Compound; Space group; Method; Result; experiment
SrGa4; I4/mmm; r2SCAN; "ρ_a(300 K) 14 micro-ohm cm; c-axis resistivity at room temperature 45 micro-ohm cm"; -
Zr3NiO; Cmcm; r2SCAN; "ρ_a(300 K) 50 micro-ohm cm; ρ_b(300 K) 88 micro-ohm cm; c-axis resistivity at room temperature 79 micro-ohm cm"; -
V3B2; P4/mbm; r2SCAN; "ρ_a(300 K) 12 micro-ohm cm; c-axis resistivity at room temperature 7.0 micro-ohm cm"; resistivity 19 μΩ cm
Sr2Ca2Mg; I4/mmm; r2SCAN; "ρ_a(300 K) 22 micro-ohm cm; c-axis resistivity at room temperature 23 micro-ohm cm"; -
PdAu2Zn2; R-3m; PBEsol + SOC; "ρ_a(300 K) 7.3 micro-ohm cm; c-axis resistivity at room temperature 14 micro-ohm cm"; -
Ti4BN2; Cmcm; r2SCAN; "ρ_a(300 K) 29 micro-ohm cm; ρ_b(300 K) 44 micro-ohm cm; c-axis resistivity at room temperature 52 micro-ohm cm"; -
SnP (tin monophosphide); I4mm; r2SCAN; "ρ_a(300 K) 6.1 micro-ohm cm; c-axis resistivity at room temperature 49 micro-ohm cm"; -
Ca3Zn3Al; Cmcm; r2SCAN; "ρ_a(300 K) 20 micro-ohm cm; ρ_b(300 K) 80 micro-ohm cm; c-axis resistivity at room temperature 35 micro-ohm cm"; -